Simulation summary

According to r²SCAN, the Fe-Cl pair (Fe$_\text{Ga}$–Cl$_\text{O}$) in beta-gallium oxide (lowest-energy configuration for each charge state) (remark: not checked against measurements) has a ΔV$_{rel}$ (q = +1, E$_{F}$ = E$_{V}$) of 11.3 Å³ and a relaxation volume (charge state +1, electron reservoir at the CBM) of 18.6 Å³.

According to HSEsol, the Ga-Be pair (Ga$_\text{Si}$–Be$_\text{Si}$) in 4H-silicon carbide (lowest-energy configuration for each charge state) (remark: the spin is unsure; not checked against measurements) has a relaxation volume of the defect with charge 0 of 3.1 Å³, a strain derivative of the formation energy in charge state 0 under tensile biaxial strain in the (001) plane of 16 meV/%, a lowest slope of formation energy vs. tensile strain among defect orientations, uniaxial stress along [100], charge 0 of -35 meV/% and a dE_f/dε for uniaxial stress ∥ [100] (ε > 0 in tension, q = 0, max. over orientations) of 81 meV/%.

At the r²SCAN level, S on O's site next to Sn on Hf's site in monoclinic HfO2 (P21/c) (in its lowest form at each charge) (remark: not checked against measurements) shows a relaxation volume of the defect with charge 0 of 7.9 Å³, a strain derivative of the formation energy in charge state 0 under tensile biaxial strain in the (001) plane of -222 meV/% and a strain derivative of the defect formation energy under uniaxial tension along [100], charge state 0 of -37 meV/%.

At the GGA-PBEsol level, an Au interstitial defect in rutile germanium dioxide (ground-state configuration along the migration path) (remark: not checked against measurements) shows a ΔV$_{rel}$ (q = +1, E$_{F}$ = E$_{V}$) of 25.0 Å³ and a relaxation volume (charge state +1, electron reservoir at the CBM) of 33.3 Å³.

According to HSE, Al on Mg's site next to F on O's site in MgO (Fm-3m) (in its lowest form at each charge) (remark: the pair may not be bound; not checked against measurements) has a ΔV$_{rel}$ (q = +2, E$_{F}$ = E$_{V}$) of 1.1 Å³, a relaxation volume (charge state +2, electron reservoir at the CBM) of 21.8 Å³, a biaxial strain coefficient of the defect formation energy ((001) plane, tensile positive), lowest value over all orientations, charge state +2, Fermi energy at the valence-band edge of -26 meV/%, a maximum dE_f/dε over defect orientations for biaxial tensile strain in the (001) plane, q = +2, E$_{F}$ at the VBM of 4 meV/%, a rate of change of the formation energy with uniaxial-stress tensile strain along [110], q = +2, Fermi energy at the valence band edge, lowest value over orientations of -12 meV/% and a maximum strain derivative of the defect formation energy over orientations, uniaxial tension along [110], charge state +2, Fermi level at the VBM of 2 meV/%.

At the HSE level, Be on Al's site next to Ti on Al's site in wurtzite AlN (P63mc) (in its lowest form at each charge) (remark: not checked against measurements) shows a ΔV$_{rel}$ (q = -1, E$_{F}$ = E$_{V}$) of 0.4 Å³, a relaxation volume (charge state -1, electron reservoir at the CBM) of -6.6 Å³, a linear strain dependence of the formation energy under in-plane biaxial tension on (001), defect charge -1, Fermi level pinned at the valence band edge of -179 meV/%, a rate of change of the formation energy with uniaxial-stress tensile strain along [100], q = -1, Fermi energy at the valence band edge, lowest value over orientations of -69 meV/% and a maximum strain derivative of the defect formation energy over orientations, uniaxial tension along [100], charge state -1, Fermi level at the VBM of -53 meV/%.

According to HSE, a substitutional Ag impurity in germanium (lowest-energy configuration for each charge state) (remark: the spin is unsure) has a ΔV$_{rel}$ (q = +1, E$_{F}$ = E$_{V}$) of 5.6 Å³, a relaxation volume (charge state +1, electron reservoir at the CBM) of 13.7 Å³, a biaxial strain coefficient of the defect formation energy ((001) plane, tensile positive), lowest value over all orientations, charge state +1, Fermi energy at the valence-band edge of -103 meV/%, a maximum dE_f/dε over defect orientations for biaxial tensile strain in the (001) plane, q = +1, E$_{F}$ at the VBM of 108 meV/%, a rate of change of the formation energy with uniaxial-stress tensile strain along [110], q = +1, Fermi energy at the valence band edge, lowest value over orientations of -50 meV/% and a maximum strain derivative of the defect formation energy over orientations, uniaxial tension along [110], charge state +1, Fermi level at the VBM of 53 meV/%.